Computed values

Formula  Space group  System  Functional  Result
orthorhombic Ba2ZnBi2  Ibam, No. 72  +3% (010) biaxial strain  PBEsol+D3(BJ)  strain-induced change in total energy 16.91 meV per atom; average in-plane normal stress (+ tensile, − compressive) 2.389 GPa
trigonal Al4Se3S  P3m1, No. 156  -1.5% (0001) biaxial strain  MACE-MPA-0+D3(BJ) (machine-learned potential)  strain-induced change in total energy 4.429 meV per atom; average in-plane normal stress (+ tensile, − compressive) -2.070 GPa
stannite Cu2CdSnSe4  I-42m, No. 121  uniaxial strain ε = +2% along [110]  r2SCAN  strain-induced change in total energy 1.885 meV per atom; longitudinal stress in uniaxial tension (+) or compression (−) 1.249 GPa
trigonal Cd2Mg6S5Se3  P3m1, No. 156  (0001) in-plane biaxial strain of +3%, no out-of-plane cell relaxation  PET-OMAD-S+D3(BJ) (machine-learned potential)  strain-induced change in total energy 16.29 meV per atom; average in-plane normal stress (+ tensile, − compressive) 3.467 GPa
WP  I41md  +3% uniaxial strain along [100]  SevenNet-0 (machine-learned potential)  strain-induced change in total energy 2.872 meV per atom; longitudinal stress in uniaxial tension (+) or compression (−) 2.066 GPa
trigonal GaAlPSb  P3m1, No. 156  [1-100]–[0001] shear strain: +1.12%  MACE-MPA-0 (machine-learned potential)  strain-induced change in total energy 0.300 meV per atom; τ 0.332 GPa
tetragonal W2MoGe3Si3  I4mm, No. 107  (001) in-plane biaxial strain of +2%, no out-of-plane cell relaxation  PET-MAD-S 1.6 (machine-learned potential)  strain-induced change in total energy 15.33 meV per atom; average in-plane normal stress (+ tensile, − compressive) 8.337 GPa
InSe  -  nanosheet, in-plane strain: +1.2%, biaxial  SevenNet-0 (machine-learned potential)  strain-induced change in total energy 1.756 meV per atom; average in-plane stress σ2D (+ tensile, − compressive) 0.657 N/m
tetragonal KLaTi2O6  P4/mmm, No. 123  [100]–[001] shear strain: +3.6%  MACE-MPA-0 (machine-learned potential)  strain-induced change in total energy 4.675 meV per atom; τ 3.421 GPa
rhombohedral ScInO3  R-3, No. 148  -0.5% (0001) biaxial strain  PBEsol  strain-induced change in total energy 0.784 meV per atom; average in-plane normal stress (+ tensile, − compressive) -1.687 GPa
orthorhombic InAl3P2As2  Pmm2, No. 25  uniaxial strain ε = -0.8% along [100]  MACE-MPA-0 (machine-learned potential)  strain-induced change in total energy 0.476 meV per atom; longitudinal stress in uniaxial tension (+) or compression (−) -0.819 GPa
Hf3S5Te  -  sheet, +1.5% biaxial strain in its plane  PBE  strain-induced change in total energy 4.222 meV per atom; average in-plane stress σ2D (+ tensile, − compressive) 1.225 N/m
H3AlO3  P212121  -1% biaxial strain in the (001) plane  PBE  strain-induced change in total energy 1.333 meV per atom; average in-plane normal stress (+ tensile, − compressive) -2.537 GPa
cubic Sn7Ge  P-43m, No. 215  +1.5% (110) biaxial strain  PET-OMAD-S (machine-learned potential)  strain-induced change in total energy 3.334 meV per atom; average in-plane normal stress (+ tensile, − compressive) 1.075 GPa
orthorhombic Co3NiSi8  Cmmm, No. 65  uniaxial strain ε = -1% along [010]  GFN1-xTB (tight binding)  strain-induced change in total energy 0.272 meV per atom; longitudinal stress in uniaxial tension (+) or compression (−) -0.705 GPa
tetragonal Hg2SeS  P-4m2, No. 115  -2.4% (100) biaxial strain  SevenNet-l3i5 (machine-learned potential)  strain-induced change in total energy 6.777 meV per atom; average in-plane normal stress (+ tensile, − compressive) -1.567 GPa
MgCd3ZnTe5  Cm  +1% biaxial strain in the (001) plane  SevenNet-l3i5 (machine-learned potential)  strain-induced change in total energy 0.978 meV per atom; average in-plane normal stress (+ tensile, − compressive) 0.450 GPa
MgGeN2  R3m  +1% biaxial strain in the (0001) plane  LDA  strain-induced change in total energy 2.503 meV per atom; average in-plane normal stress (+ tensile, − compressive) 3.352 GPa
rhombohedral Sr2NCl  R-3m, No. 166  -3% (0001) biaxial strain  LAK  strain-induced change in total energy 17.39 meV per atom; average in-plane normal stress (+ tensile, − compressive) -3.895 GPa
rhombohedral MgZnSi2O6  R3, No. 146  +0.5% (10-10) biaxial strain  rigid-ion Morse (force field)  strain-induced change in total energy 0.510 meV per atom; average in-plane normal stress (+ tensile, − compressive) 1.682 GPa
orthorhombic CoNi2Si6  Immm, No. 71  (001) in-plane biaxial strain of +2.25%, no out-of-plane cell relaxation  CHGNet 0.3.0 (machine-learned potential)  strain-induced change in total energy 13.21 meV per atom; average in-plane normal stress (+ tensile, − compressive) 6.178 GPa
stannite-type Cu2ZnSnS4  -  uniaxial ε_[001] = +1.5%, ε⊥ = 0  MACE-MPA-0 (machine-learned potential)  strain-induced change in total energy 1.158 meV per atom; longitudinal stress in uniaxial tension (+) or compression (−) 1.205 GPa
orthorhombic ScNbSi2  Pmn2_1, No. 31  -1.2% (010) biaxial strain  PET-MAD-S 1.6 (machine-learned potential)  strain-induced change in total energy 4.097 meV per atom; average in-plane normal stress (+ tensile, − compressive) -3.342 GPa
Sn4S5Se3  Cm  -1.5% biaxial strain in the (001) plane  PBE  strain-induced change in total energy 3.124 meV per atom; average in-plane normal stress (+ tensile, − compressive) -1.316 GPa
Mg4Zn3O7  R-3m  -1.2% biaxial strain in the (0001) plane  rigid-ion Morse (force field)  strain-induced change in total energy 3.162 meV per atom; average in-plane normal stress (+ tensile, − compressive) -4.623 GPa
orthorhombic AgNiCu2Al4  Pmmm, No. 47  +4.5% (001) biaxial strain  PET-OMat-S (machine-learned potential)  strain-induced change in total energy 7.558 meV per atom; average in-plane normal stress (+ tensile, − compressive) 1.782 GPa
trigonal SnSi5Ge6  P3m1, No. 156  +3% (0001) biaxial strain  SevenNet-l3i5 (machine-learned potential)  strain-induced change in total energy 16.42 meV per atom; average in-plane normal stress (+ tensile, − compressive) 3.591 GPa
rhombohedral Li4CaMgSi2  R3m, No. 160  +2% (0001) biaxial strain  PBEsol  strain-induced change in total energy -0.359 meV per atom; average in-plane normal stress (+ tensile, − compressive) -0.131 GPa
monoclinic AgP2  P2_1/c, No. 14  [001]–[010] shear strain: +3%  PBE  strain-induced change in total energy 2.595 meV per atom; τ 1.429 GPa
orthorhombic TaCl2I2  Immm, No. 71  [010]–[100] shear strain: +2.25%  r²SCAN+D3(BJ)  strain-induced change in total energy 0.379 meV per atom; τ 0.169 GPa
A-type Y2O3  P-3m1  +2% biaxial strain in the (10-10) plane, other dimensions held  CHGNet 0.3.0 (machine-learned potential)  strain-induced change in total energy 9.184 meV per atom; average in-plane normal stress (+ tensile, − compressive) 5.148 GPa
fcc Pt  -  -0.8% (001) biaxial strain  MEAM (force field)  strain-induced change in total energy 1.597 meV per atom; average in-plane normal stress (+ tensile, − compressive) -2.175 GPa